Computed values

We ran r2SCAN on F at the coincidence interface of Cu(111) with N-terminated WC-type TaN(0001) (most stable site, one solute atom per 0.66 nm², matched at 4:3 surface cells, rotated by 30°, TaN strained by -0.6% and -0.6%) (remark: an idealized interface, with no sites tried inside the TaN) and found that its distance between the fluorine solute and its closest copper neighbor is 2.08 Å, its distance between the fluorine solute and its closest nitrogen neighbor is 2.71 Å, its Bader charge of the F solute is -0.75 e and its Voronoi cell volume of the F solute is 11.1 Å³.